crystal; system; functional; remark; result
La/Al co-doped SrTiO3 perovskite (1 La replacing Sr and 1 Al replacing Ti per 4 f.u.); lowest-energy configuration found, (001) film under +3% biaxial strain, space group P1; r2SCAN+rVV10; "not checked against measurements; for one orientation of the dopants"; "average length of the bonds to strontium 2.748 angstrom; length of the shortest bond to any strontium atom 2.595 angstrom; effective CN of Sr atoms 11.2; maximum Sr displacement from the ideal position 0.10 angstrom; average length of the bonds to lanthanum 2.674 angstrom; length of the shortest bond to any lanthanum atom 2.518 angstrom"
perovskite SrTiO3 with 4 Ca for Sr in 8 formula units; one quasi-random cell, (001) film at -3% biaxial strain, space group P42mc; r2SCAN+rVV10; "not checked against measurements; for one orientation of the dopants"; "average length of the bonds to strontium 2.647 angstrom; length of the shortest bond to any strontium atom 2.443 angstrom; effective CN of Sr atoms 9.8; maximum Sr displacement from the ideal position 0.25 angstrom; average length of the bonds to calcium 2.502 angstrom; length of the shortest bond to any calcium atom 2.320 angstrom"
perovskite phase of SrHfO3; (110) epitaxial film at a biaxial misfit strain of 0%, P-1 phase; r2SCAN+rVV10; not checked against measurements; "average length of the bonds to strontium 2.688 angstrom; length of the shortest bond to any strontium atom 2.519 angstrom; effective CN of Sr atoms 8.2; maximum Sr displacement from the ideal position 0.15 angstrom; average length of the bonds to hafnium 2.077 angstrom; length of the shortest bond to any hafnium atom 2.076 angstrom"